Task: estimate the PBEsol ΔSCF on r²SCAN+rVV10 geometries result for an F atom (in F6Mo; bonded to Mo; one of 2 alike) of reacted MoF6 (turned into F6MoO (with O from the slab, on Al)) on amorphous Al2O3 with 7.2 F per nm² (coverage 0.90 per nm²) (remark: its lab check passed, but had no case like this; one small patch, and a learned potential made the glass; the surface is metastable, as it has a lower form; other products may be lower; less sure, as electrons probably drifted into a level that the hole pulls down).
Answer: F 1s core-level binding energy (CLBE, from the surface's pre-adsorption vacuum level, aligned to one measured peak) 692.02 eV

Q: What does HSE06 ΔSCF give for an added F atom (bonded to 1 Si at 1.57 Å; 3.9 Å into the amorphous SiO2 from the interface) at an O dangling bond (backed by one Si) with F in place of the O (charge 0; 3.9 Å into the amorphous SiO2 from the interface) in a stack of SiO2 on Si(001) (remark: atoms' shifts narrowly missed their lab check; one small model of the interface)?
A: The F 1s core-level binding energy referenced to the Si VBM, calibrated against one measured line is 686.48 eV.

Task: estimate the PBEsol ΔSCF on r²SCAN+rVV10 geometries result for an F atom (bonded to Br; F-Br 1.83 Å; one of 2 alike) of gaseous bromine trifluoride (BrF3) (free gas-phase molecule).
Answer: F 1s CEBE (vs. vacuum, calibrated to one measured line) 692.02 eV and F 1s binding energy minus that of F bonded to H in gaseous HF -2.29 eV

Task: estimate the HSE06 ΔSCF on r²SCAN+rVV10 geometries result for a surface F atom (bonded to Hf, and to Al of the adsorbate; 0.1 Å above the adsorbate-free surface's top heavy atom; one of 2 alike) beside reacted AlMe3 (split into CH3Al (on F) and C2H6 (with no bond to the surface)) on fluorinated monoclinic HfO2(-111) surface (18.3 F/nm²) (θ = 0.76 nm⁻²) (remark: its lab check passed, but had no case like this; the surface is metastable, as it has a lower form; other products may be lower).
Answer: F 1s core-level binding energy (CLBE, from the surface's pre-adsorption vacuum level, aligned to one measured peak) 693.96 eV

Task: estimate the LAK ΔSCF on r²SCAN geometries result for an added F atom (bonded to 1 Ti at 1.98 Å and 1 Hf at 2.02 Å with an angle of 127°; 1.6 Å into the monoclinic HfO2(010) from the electrode's outer plane) at F on O's site (1.6 Å into the monoclinic HfO2(010) from the electrode's outer plane) in a stack of monoclinic HfO2(010) between TiN(001) electrodes with 7.5 more O per nm² (remark: atoms' shifts narrowly missed their lab check; one small model of the interface; the oxide's binding energies are probably too high).
Answer: F 1s XPS peak position in binding energy (EF = 0, calibrated to one measured peak) 685.41 eV

Q: What does PBEsol ΔSCF on r²SCAN+rVV10 geometries give for an F atom (bonded to C; F-C 1.38 Å; one of 2 alike) of intact adsorbed hexafluorobutadiene on pristine Rh(111) (θ = 1.01 nm⁻²) (remark: its lab check passed, but had no case like this)?
A: The BE(F 1s) relative to the Fermi edge with single-line experimental calibration is 684.73 eV.

Task: estimate the r²SCAN ΔSCF on r²SCAN+rVV10 geometries result for an F atom (bonded to W, and to Mo of the surface; one of 2 alike) of intact adsorbed WF6 on half-monolayer (2×1) phase of O in triply coordinated sites on Mo(110) (θ = 0.89 nm⁻²) (remark: its lab check passed, but had no case like this).
Answer: BE(F 1s) relative to the Fermi edge with single-line experimental calibration 684.40 eV

Q: What does r²SCAN ΔSCF on r²SCAN+rVV10 geometries give for an F atom (bonded to Mo, and to Ru of the surface; F-Mo 2.10 Å, F-surface Ru 2.19 Å; one of 2 alike) of intact adsorbed MoF6 on pristine Ru(0001) (θ = 0.99 nm⁻²) (remark: its lab check passed, but had no case like this; at best metastable, as a reacted form is lower)?
A: The BE(F 1s) relative to the Fermi edge with single-line experimental calibration is 683.23 eV.

Task: estimate the PBEsol ΔSCF on r²SCAN+rVV10 geometries result for an F atom (bonded to Ga of the surface; accepting an H bond from O) of reacted HF (split into F (on Ga) and H (on O)) on non-crystalline InGaZnO4 carrying 6.9 OH per nm² of surface (θ = 0.86 nm⁻²) (remark: its lab check passed, but had no case like this; one small patch, and a learned potential made the glass; the surface is metastable, as it has a lower form; other products may be lower).
Answer: F 1s core-level binding energy (CLBE, from the surface's pre-adsorption vacuum level, aligned to one measured peak) 689.20 eV

Task: estimate the RPBE ΔSCF on r²SCAN+rVV10 geometries result for an F atom (in F5Mo; bonded to Mo) of the adsorbed product of the step MoF6 → MoF5* + F* on pristine Co(0001) (θ = 1.19 nm⁻²) (remark: its lab check passed, but had no case like this; the product may have lower forms).
Answer: BE(F 1s) relative to the Fermi edge with single-line experimental calibration 683.30 eV

Q: What does PBEsol ΔSCF on r²SCAN+rVV10 geometries give for an F atom (bonded to Ge of the surface) of reacted XeF2 (split into Xe (with no bond to the surface), F (on Si) and F (on Ge)) on Si0.5Ge0.5(100)-(2×1), with one H on each dimer atom (coverage 0.82 per nm²) (remark: its lab check passed, but had no case like this; one random arrangement of the alloy; other products may be lower)?
A: The F 1s core-level binding energy (CLBE, from the surface's pre-adsorption vacuum level, aligned to one measured peak) is 688.87 eV.

Q: What does RPBE ΔSCF on r²SCAN+rVV10 geometries give for an F atom (bonded to Ti, and to Si of the surface; one of 2 alike) of intact adsorbed TiF4 on bare CoSi2(111), ending in a Si-Co-Si trilayer (coverage 0.91 per nm²) (remark: its lab check passed, but had no case like this)?
A: The BE(F 1s) relative to the Fermi edge with single-line experimental calibration is 685.50 eV.

Task: estimate the PBEsol ΔSCF on r²SCAN+rVV10 geometries result for an F atom (bonded to Mo; 4.3 Å above the adsorbate-free surface's top heavy atom; one of 2 alike) of intact adsorbed MoF6 on bare, unpassivated NiSi(010) (space group No. 62, Pnma setting, b shortest) (θ = 0.89 nm⁻²) (remark: its lab check passed, but had no case like this; the thin slab distorts; the surface is metastable, as it has a lower form; partly dissociated, with a bond stretched by over 18%; at best metastable, as a reacted form is lower; a charge-transfer final state, so the main line may lie higher).
Answer: BE(F 1s) relative to the Fermi edge with single-line experimental calibration 684.10 eV

Task: estimate the r²SCAN ΔSCF on r²SCAN+rVV10 geometries result for a surface F atom (bonded to Si; level with the surface's top heavy atom; one of 7 alike) of α-quartz SiO2(0001) with 9.7 F per nm² (remark: its lab check passed, but had no case like this).
Answer: F 1s CEBE (vs. vacuum, calibrated to one measured line) 693.46 eV

Q: What does r²SCAN ΔSCF on r²SCAN+rVV10 geometries give for an F atom (bonded to Mo; F-Mo 1.86 Å) of intact adsorbed MoF6 on pristine Ir(111) (θ = 0.98 nm⁻²) (remark: its lab check passed, but had no case like this; partly dissociated, with a bond stretched by over 18%; a charge-transfer final state, so the main line may lie higher)?
A: The BE(F 1s) relative to the Fermi edge with single-line experimental calibration is 682.81 eV.

Task: estimate the r²SCAN ΔSCF on r²SCAN+rVV10 geometries result for an F atom (bonded to Ta, and to Ru of the surface; one of 2 alike) of intact adsorbed TaF5 on clean RuAl(110) surface (θ = 1.00 nm⁻²) (remark: its lab check passed, but had no case like this).
Answer: BE(F 1s) relative to the Fermi edge with single-line experimental calibration 684.34 eV

Task: estimate the HSE06 ΔSCF on r²SCAN+rVV10 geometries result for an F atom (in F4H2NW; bonded to W; accepting an H bond from N; one of 3 alike) of the adsorbed product of the step N-WF5* + NH3 → N-WF4(NH2)* + HF (earlier: WF6 binds at N-H and loses F as HF) on β-Si3N4(0001) with 6.0 NH2 and 6.0 NH per nm² (coverage 0.67 per nm²) (remark: its lab check passed, but had no case like this; the product may have lower forms).
Answer: F 1s core-level binding energy (CLBE, from the surface's pre-adsorption vacuum level, aligned to one measured peak) 688.14 eV

Task: estimate the r²SCAN ΔSCF on r²SCAN+rVV10 geometries result for an F atom (bonded to Hf; F-Hf 1.96 Å) of intact adsorbed HfF4 on Cl-terminated Si(100)-(2×1) (one Cl per dimer atom) (θ = 0.85 nm⁻²) (remark: its lab check passed, but had no case like this; at best metastable, as a reacted form is lower).
Answer: F 1s core-level binding energy (CLBE, from the surface's pre-adsorption vacuum level, aligned to one measured peak) 690.09 eV

Q: What does PBEsol ΔSCF on r²SCAN+rVV10 geometries give for an F atom (bonded to C; one of 6 alike) of intact adsorbed hexafluoroacetylacetone (enol) on adsorbate-free cubic-phase TaN(100) with structural distortion (θ = 0.65 nm⁻²) (remark: its lab check passed, but had no case like this; the thin slab distorts; the surface is metastable, as it has a lower form; the slab is probably too thin, so it may be 0.4 eV off)?
A: The BE(F 1s) relative to the Fermi edge with single-line experimental calibration is 688.21 eV.

Q: What does PBEsol ΔSCF on r²SCAN+rVV10 geometries give for an F atom (in F3S, which has no bond to the surface; bonded to S; one of 3 alike) of reacted SF6 (split into F3S (with no bond to the surface) and 3 × F (on Cu)) on pristine Cu(111) (θ = 1.14 nm⁻²) (remark: its lab check passed, but had no case like this; other products may be lower; a charge-transfer final state, so the main line may lie higher)?
A: The BE(F 1s) relative to the Fermi edge with single-line experimental calibration is 687.32 eV.

Q: What does r²SCAN ΔSCF on r²SCAN+rVV10 geometries give for an F atom (in CF; bonded to C) of reacted CF2 (split into CF (on Al and N) and F (on Al)) on clean AlN(10-10) surface (θ = 1.08 nm⁻²) (remark: its lab check passed, but had no case like this; other products may be lower)?
A: The F 1s core-level binding energy (CLBE, from the surface's pre-adsorption vacuum level, aligned to one measured peak) is 690.96 eV.

Q: What does HSE06 ΔSCF on r²SCAN+rVV10 geometries give for an F atom (bonded to C; one of 8 alike) of gaseous octafluorocyclobutane (C4F8) (free gas-phase molecule)?
A: The F 1s CEBE (vs. vacuum, calibrated to one measured line) is 694.76 eV and the F 1s binding energy minus that of F bonded to H in gaseous HF is 0.45 eV.

Task: estimate the PBEsol ΔSCF on r²SCAN+rVV10 geometries result for an F atom (bonded to W; one of 2 alike) of intact adsorbed WF6 on bare MgO(100) (coverage 0.71 per nm²) (remark: its lab check passed, but had no case like this; a bond of the surface opens; less sure, as electrons probably drifted into a level that the hole pulls down).
Answer: F 1s core-level binding energy (CLBE, from the surface's pre-adsorption vacuum level, aligned to one measured peak) 689.70 eV

Task: estimate the PBEsol ΔSCF on HSE06 geometries result for an added F atom (bonded to 2 Al at 1.75 to 1.96 Å with an angle of 100°; 1.8 Å into the amorphous Al2O3 from the interface) at an O vacancy with added 2 F (charge 0; 0.9 Å into the amorphous Al2O3 from the interface) in a stack of amorphous Al2O3 on amorphous InGaZn4O7 (remark: atoms' shifts narrowly missed their lab check; one small model of the interface).
Answer: XPS binding energy of F 1s from the valence-band edge of amorphous InGaZn4O7, with single-line calibration to experiment 684.34 eV